Calculated properties

We ran TM on tetragonal TaPt6Ge (#123) and found that its density of electronic states g(E) within roughly 0.2 eV on either side of the Fermi level is 0.597 states/eV per atom.
When In3GaAs3P (P4/mmm) (-2.4% biaxial strain in the (001) plane) is calculated with r2SCAN, the density of electronic states g(E) within roughly 0.2 eV on either side of the Fermi level is 0.489 states/eV per atom, the strain energy is 13.82 meV atom⁻¹ and the mean in-plane stress σ∥ (positive = tensile) is -4.440 GPa.
We ran PBEsol on orthorhombic CaRhSe3 (#63) ((001)-plane biaxial strain: +1%) and found that its density of electronic states g(E) within roughly 0.2 eV on either side of the Fermi level is 0.489 states/eV per atom, its strain energy is 1.572 meV atom⁻¹ and its mean in-plane stress σ∥ (positive = tensile) is 1.237 GPa.
When MoP2 (Cmc21) (+1.6% biaxial strain in the (001) plane) is calculated with SG4, the density of electronic states g(E) within roughly 0.2 eV on either side of the Fermi level is 0.179 states/eV per atom, the strain energy is 8.621 meV atom⁻¹ and the mean in-plane stress σ∥ (positive = tensile) is 6.095 GPa.
When trigonal Ru3RhCo6 (#156) (+3% [1-100] uniaxial strain) is calculated with r2SCAN (remark: doubtful), the density of electronic states g(E) within roughly 0.2 eV on either side of the Fermi level is 0.974 states/eV per atom, the strain energy is 9.493 meV atom⁻¹ and the uniaxial normal stress (compression negative) is 8.435 GPa.
When orthorhombic IrB (#63) ((010)-plane biaxial strain: +3%) is calculated with PBEsol+D3(BJ)+SOC, the density of electronic states g(E) within roughly 0.2 eV on either side of the Fermi level is 0.117 states/eV per atom, the strain energy is 32.52 meV atom⁻¹ and the mean in-plane stress σ∥ (positive = tensile) is 15.41 GPa.
When NiCu2Sn4 (R-3m) (-1.5% biaxial strain in the (0001) plane) is calculated with PBEsol, the density of electronic states g(E) within roughly 0.2 eV on either side of the Fermi level is 0.389 states/eV per atom, the strain energy is 4.276 meV atom⁻¹ and the mean in-plane stress σ∥ (positive = tensile) is -2.429 GPa.
When Ce2N2Cl5 (Cmmm) is calculated with PBEsol+D3(BJ)-ATM, the density of electronic states g(E) within roughly 0.2 eV on either side of the Fermi level is 1.018 states/eV per atom.
We ran HSE06 on HfPd2NiGe2 (P-4m2) and found that its density of electronic states g(E) within roughly 0.2 eV on either side of the Fermi level is 0.445 states/eV per atom.
When rhombohedral Y4Li2InGa (#166) is calculated with LDA, the density of electronic states g(E) within roughly 0.2 eV on either side of the Fermi level is 0.814 states/eV per atom.
We ran PBEsol on monoclinic CoPt3Pd4 (#12) and found that its density of electronic states g(E) within roughly 0.2 eV on either side of the Fermi level is 1.446 states/eV per atom, its spin polarization P close to the Fermi level is -27.90 % and its maximum local spin moment is 2.125 μB.
When TaCo (Pm-3m) (-3% biaxial strain in the (001) plane) is calculated with r2SCAN+SOC (remark: not the ground state), the density of electronic states g(E) within roughly 0.2 eV on either side of the Fermi level is 0.468 states/eV per atom, the maximum local spin moment is 1.630 μB and the largest absolute orbital contribution to an atom's magnetic moment is 0.086 μB.
When Zr6CrSb2 (P-62m) (-1% uniaxial strain along [1-100]) is calculated with LDA, the density of electronic states g(E) within roughly 0.2 eV on either side of the Fermi level is 0.920 states/eV per atom.
When monoclinic NbW2Mo4 (#12) (at 16 gigapascals) is calculated with PBEsol, the density of electronic states g(E) within roughly 0.2 eV on either side of the Fermi level is 0.486 states/eV per atom.
When tetragonal Pt5PbP (#123) is calculated with GAM, the density of electronic states g(E) within roughly 0.2 eV on either side of the Fermi level is 0.352 states/eV per atom, the Hill shear modulus is 54.05 GPa, the VRH Young's modulus is 146.0 GPa, the elastic stiffness c11 is 240.0 GPa, the elastic stiffness c12 is 194.4 GPa and the elastic stiffness c13 is 90.45 GPa.
We ran r2SCAN on Sc3NbCo4 (P4/mmm) and found that its density of electronic states g(E) within roughly 0.2 eV on either side of the Fermi level is 0.488 states/eV per atom, its spin polarization P close to the Fermi level is 62.03 % and its maximum local spin moment is 1.342 μB.